First-principles data

Formula & Space group & System & Method & Remark & Result \\
\hline
a-InGaZnO (In:Ga:Zn = 1:1:2) & - & O atom (bonded to 2 In, 1 Ga and 1 Zn; to 2 In and 1 Ga without the defect; 3.43 Å from the defect) at an O vacancy (charge +2; the missing O was bonded to 3 In and 1 Zn; nearest metals In at 2.1 Å, In at 2.2 Å, Zn at 2.4 Å, In at 2.8 Å and Zn at 3.5 Å) & r2SCAN & not checked against measurements; a learned potential made the glass; includes a lasting rearrangement of the glass; without the cell's charged background, about 0.2 eV higher per unit of positive charge; with the core hole its sign may differ & O 1s binding energy shift in the initial-state approximation, relative to the O mean in the pristine film 0.15 eV; initial-state ΔBE(O 1s) vs. the same atom without the defect -0.14 eV \\
trigonal Ni-Al compound Ni2Al3(11-21) slab & #164 & outer planes as cut: Al/Ni/Al/Ni at depths of 0.0/0.4/0.7/0.9 Å, axes: 4.0 × 4.0 × 4.9 Å & rev-vdW-DF2 & not checked against measurements & γ_surf 2.2 J/m^2 \\
gas-phase dissociative ionization e⁻ + NEt3 → NEt2⁺ (rearranged) + C2H5 + 2 e⁻ & - & parent molecule: triethylamine & r2SCAN-D4//ωB97X-D3(BJ) & - & 0 K thermochemical threshold energy 7.97 eV \\
polar orthorhombic (Pca21) HfO2 with Gd on 6.25% of the cation sites and compensating vacancies on 1.56% of the O sites & - & (001) film at +3% biaxial strain, one quasi-random Hf30Gd2O63 cell, single domain, axis 1 the long one and 3 along the polarization as counted from fluorite & r2SCAN+rVV10 & not checked against measurements & piezoelectric constant e33 -2.69 C/m2; piezoelectric constant e31 -4.47 C/m2; piezoelectric constant e32 -2.44 C/m2; piezoelectric constant e15 -0.86 C/m2; piezoelectric constant e24 0.20 C/m2 \\